Simulation summary

We ran BLYP on the W_Si defect in 3C-silicon carbide (1 in 27) (remark: doubtful: the moment doesn't fit the electron count, so bands are partly filled on this k-mesh) and found that its net magnetic moment of the simulation cell (spin only) is 1.554 Bohr magnetons and its maximum local spin moment is 0.996 Bohr magnetons.
We ran hybrid DFT (HSE06) on the GaPdBa(0 0 1) surface (P2_13, No. 198) (10.2 Å film) and found that its density of states within about 0.2 eV of the Fermi energy is 0.420 states/eV per atom.
When Ti10Ge3Si3 (P-62m, No. 189) is calculated with DFT-PBEsol, the density of states within about 0.4 eV of the Fermi energy is 0.718 states/eV per atom.
When Ga4AuPt3Y2 (P-4m2, No. 115) is calculated with DFT-PBEsol, the density of states within about 0.4 eV of the Fermi energy is 0.529 states/eV per atom.
When the (100) surface of LaPt2Zn4 (P42/mnm) (11.3 Å film) is calculated with hybrid DFT (HSE06), the calculated VBM–CBM gap is 0.00 eV.
When perovskite GaYO3 is calculated with DFT (r2SCAN), the formation energy is -3.05 eV per atom.
We ran DFT (r2SCAN) on the NiPt2Fe3(1 0 0) surface (C2/m, No. 12) (12.8 Å film) and found that its specific surface energy is 1.53 J/m2.
We ran vdW-DF3-opt2 on the ZnCaGe(11-20) surface (P-6m2, No. 187) (6.3 Å film) and found that its density of states within about 0.2 eV of the Fermi energy is 0.578 states/eV per atom.
We ran DFT-PBEsol on the (010) surface of Cd2OS (Cm) (3.9 Å film) and found that its conduction band minimum below the vacuum level is 4.19 eV.
When IrV7 (Im-3m, No. 229) is calculated with HISS, the density of states within about 0.4 eV of the Fermi energy is 0.878 states/eV per atom.
When the Pb_Al defect (next to 1 Au and 3 Ge) in Al4AuCaGe2 (R-3m, No. 166) (1 in 16) is calculated with hybrid DFT (HSE06), the substitution energy E_sub is 1.34 eV.
When In3Ag8 (C2/m, No. 12) is calculated with DFT-PBEsol, the bulk elastic modulus is 102 GPa.